DyZrSb [I4/mmm, No. 139] by r2SCAN+rVV10 (remark: metallic, and in good metals electrons carry most of the heat) -> Pugh's ductility index (B/G) 1.79, speed of longitudinal sound waves 4.19 km/s, transverse elastic wave velocity v$_t$ 2.37 km/s, average sound velocity 2.64 km/s, Debye temperature 269 K, glass limit of κ$_{lat}$ 0.58 W/(m K)
Mg$_2$NiPd [P4/mmm, No. 123] by r2SCAN meta-GGA -> normalized volume derivative of the magnetic moment, (V/M)(dM/dV) 2.54, B 98.6 GPa
Na2MnF4 [Pbam] by r2SCAN+U -> size of the Mn NMR quadrupolar coupling C$_Q$ 25.3 MHz, max. NQR freq. (Mn) 6.86 MHz
La2Al2Ge [Cmcm] by r2SCAN meta-GGA -> formation enthalpy -0.73 eV per atom
La3YGe2C [Immm] by r2SCAN meta-GGA -> V/N 27.5 Å³/atom
Ca$_2$RhAu [P4/mmm, No. 123] by r2SCAN meta-GGA -> ε$_2$ at 3 eV excluding the intraband (Drude) term 5.4, ε$_2$ at 5 eV excluding the intraband (Drude) term 5.4
La$_2$Pt$_4$Al$_3$Si [P-4m2, No. 115] by r2SCAN meta-GGA -> La 5d partial density of states at the Fermi level per eV per La atom 0.72, La 4f partial density of states at the Fermi level per eV per La atom 0.074, Pt 5d partial density of states at the Fermi level per eV per Pt atom 0.31, Al 3p partial density of states at the Fermi level per eV per Al atom 0.53, Si 3p partial density of states at the Fermi level per eV per Si atom 0.23
Co3Ni2 [R-3m] by r2SCAN meta-GGA (remark: metallic, and in good metals electrons carry most of the heat) -> Pugh's ductility index (B/G) 2.10, speed of longitudinal sound waves 6.31 km/s, transverse elastic wave velocity v$_t$ 3.40 km/s, average sound velocity 3.80 km/s, Debye temperature 514 K, glass limit of κ$_{lat}$ 1.5 W/(m K)